DFT results

| crystal | system | theory | remark | calculated dopant-induced band-gap change ΔEg between host-derived band edges [eV] |
|---|---|---|---|---|
| GaAs (F-43m) at 6.25% Ca occupancy of the Ga site (1.4×10²¹ Ca atoms per cm³) | periodic array of neutral dopants, at the undoped r2SCAN lattice, no spin-orbit coupling | HSE06 on r2SCAN geometries | this method missed its lab check | 0.046 |